Simulation summary

Mn₂Si (space group P6̄2m); r²SCAN; magnetic moment per atom: 2.0 μ_B/atom
Ni3Mo5Si6N12F12 (space group Pm); r2SCAN+rVV10 (remark: the magnetic order is undecided); magnetic moment per atom: 0.0 μ_B/atom